Calculated properties

Q: What does r2SCAN ΔSCF on r2SCAN+rVV10 geometries give for a surface Hf atom (bonded to 6 O; 2.1 Å below the surface's top heavy atom) of clean a-HfO2 slab (remark: its lab check passed, but had no case like this; one small patch, and a learned potential made the glass; its calibration, in a metal, may not carry over; less sure for a transition metal in a compound)?
A: The Hf 4f7/2 binding energy (referenced to the vacuum level, calibrated to one measured line) is 22.14 eV.

Q: What does r2SCAN ΔSCF on r2SCAN+rVV10 geometries give for a Hf atom (in C12H14Hf; bonded to 10 C, and to O of the surface) of the adsorbed product of the step O-Hf(MeCp)2(OMe)* + H → O-Hf(MeCp)2* + MeOH (earlier: Hf(MeCp)2Me(OMe) binds at O-H and loses Me as CH4) on hydroxylated α-cristobalite SiO2(101) (single silanols, 4.9 OH/nm²) (θ = 0.61 nm⁻²) (remark: its lab check passed, but had no case like this; its calibration, in a metal, may not carry over; the product may have lower forms; about the mean of a spin-split line; less sure for a transition metal in a compound)?
A: The Hf 4f7/2 XPS binding energy referred to the vacuum level of the surface before adsorption and calibrated to a single measured peak is 20.75 eV.